DFT results

| crystal | space group | system | theory | remark | result |
|---|---|---|---|---|---|
| Ti-doped polar orthorhombic HfO2 (Pca2₁) with Ti on 6.25% of cation sites | - | (001)-oriented film at +2% biaxial strain, single Hf30Ti2O64 special quasirandom structure | r2SCAN+rVV10 | not checked against measurements | direction-averaged clamped-strain static permittivity 25.4; out-of-plane static dielectric constant at fixed strain 26.1; mean high-frequency relative permittivity 4.83; εa at fixed strain (static, long axis) 21.1; constant-strain static dielectric constant, b-axis component 29.1; polar-axis (c) static dielectric constant, strain-clamped 26.1 |
| Si(111) surface with each topmost Si atom capped by a single CH3 | - | etch step (*Si)3Si(CH3) + HF(g) + HF(g) → (*Si)2SiF(CH3) + *SiH + HF(g) (HF breaking the Si-Si back bond, with a second HF as the proton's relay), 1.15 nm² supercell | transition-state theory on HSE06-D3(BJ)//r2SCAN+rVV10 with a ωB97M-V cluster correction | r2SCAN+rVV10 missed its lab check on barriers | log10 of the rate constant in s⁻¹ for reaction from the adsorbed state at 25 °C -20.3; log10 of the rate constant in s⁻¹ for reaction from the adsorbed state at 250 °C -7.6; log10 of the rate constant in s⁻¹ for reaction from the adsorbed state at 600 °C -0.9 |
| trinickel aluminide (Ni3Al) | #221 | Cl bound to the Al vacancy, Cl adjacent to 12 Ni | r2SCAN | run without spin, though r2SCAN would give the crystal moments; rough, from a coarse k-mesh | V_rel 5.0 Å³ |
| a-In–Ga–Zn–O with cation ratio In:Ga:Zn = 1:3:2 | - | O atom (bonded to 1 In, 2 Ga and 1 Zn; 3.67 Å from the defect) at an O vacancy (charge +2; the missing O was bonded to 2 In, 1 Ga and 1 Zn; nearest metals In at 2.1 Å, Ga at 2.2 Å, Zn at 2.5 Å, Zn at 3.6 Å and In at 3.6 Å) | LAK on r2SCAN geometries | such values missed their lab check; a learned potential made the glass | ¹⁷O C_Q 2.41 MHz |
| initially bare W(110), after adsorbing 4.7 O per nm² | - | reaction 1/2 O2(g) → O(surface), 0.85 nm² cell | r2SCAN+rVV10 | this method missed its lab check | mean ΔE_rxn from zero up to this coverage -4.53 eV; mean differential reaction energy over the coverage step from 3.5 per nm² to this coverage -4.45 eV |
| Cl substituting for Al at the coincidence interface of Al3Sc(111) with Si-terminated 3C-SiC(111) | - | one solute per 1.16 nm² of interface, lattice-matched at 4:13 surface cells with a 13.9° twist, mismatch strain of 4.1% and 4.1% taken up by SiC | PBEsol | the same calculation in r2SCAN missed its lab check; an idealized interface, with no sites tried inside the SiC; the conductor would break within itself first; includes a transfer of charge that parted faces wouldn't have | Rice-Wang strengthening energy per solute atom (positive = strengthening, negative = embrittling), solute remaining on the SiC surface -1.83 eV |
| monoclinic zirconia | #14 | zirconium-site titanium, charge +2, spin 1, about C1 symmetry, nucleus: Ti with 7 O at 1.89 to 2.17 Å, part of the defect, 2.11 Å from the atom with the most spin | HSE06 | transition-metal guests' couplings missed their lab check; a lower, rearranged state exists; much of the isotropic part may be the PAW potential's error; the orbital term is left out, and may be large | ⁴⁷Ti Fermi contact term a_iso 3.26 MHz |
| TiN(001)/a-HfO2/TiN(001) MIM structure with 5.2 added oxygen atoms per nm² | - | O atom (bonded to 1 Si at 1.66 Å and 2 Hf at 2.23 to 2.27 Å; bonded to the added Si; 2.0 Å into the amorphous HfO2 from the electrode's outer plane) at Si on Ti's site (0.9 Å outside the electrode's outer plane) in a stack | PBEsol ΔSCF on r2SCAN geometries | atoms' shifts narrowly missed their lab check; one small model of the interface; the stack has a lower, rebuilt form; includes a wider rearrangement of the stack; atoms move off their sites | O 1s BE shift vs. the same atom without the defect 1.10 eV; initial-state O 1s binding energy shift relative to the same atom in the defect-free structure 0.19 eV; O 1s chemical shift due to final-state effects, relative to the same atom in the defect-free system 0.91 eV |
| CH2CHOH on Cu(111) | - | - | r2SCAN+rVV10//rev-vdW-DF2 | the same calculation in rev-vdW-DF2 missed its lab check | E_ads (negative if bound) -0.70 eV; reaction energy to form it from the gases CH4, H2O and H2 2.58 eV |
| Cl at an interstitial site in amorphous Ga-Zn oxide (Ga:Zn = 5:1 at. ratio) | - | site with chloride when q = -1, Cl–Ga bond lengths 2.28 and 2.60 Å, n-type limit with EF at the CBM, vs. 1/2 Cl2 | HSE06 (relaxed in HSE06) | a learned potential made the glass; not checked against measurements; one site in one model | defect formation energy E^f[X^q] for q = -1 -1.02 eV |
| amorphous SiO2 surface with an OH density of 4.1 nm⁻² | - | reaction Ru(chd)(CO)3 → Ru(chd)(CO)2* + CO (Ru(chd)(CO)3 = tricarbonyl(1,3-cyclohexadiene)ruthenium) at a full inhibitor layer of bis(dimethylamino)dimethylsilane (bound by SiMe2(NMe2)2 + H* → SiC4H12N* + C2H7N; 2.1 per nm²), less one molecule per cell,, 1.45 nm² surface unit cell | r2SCAN+rVV10 | one patch of a glass that a learned potential made; the reference layer relaxed to a lower form; the slab has a lower form | Ru–O distance of the forming or breaking bond in the activated complex 3.10 Å; Ru–C distance of the forming or breaking bond in the activated complex 3.37 Å |
| interstitial H near the interface of monoclinic HfO2(001) on amorphous SiO2 | - | 1.5 Å into the amorphous SiO2 from interface 1, bonded to 1 O at charge +1, bonded to 1 Si at charge -1 | HSE06 | one site in one model; the H stays a proton, with its electrons on the stack's own atoms; this method missed its lab check | isotropic hyperfine coupling constant A_iso of the 177Hf nucleus with the most spin density, charge state 0 -33.6 MHz |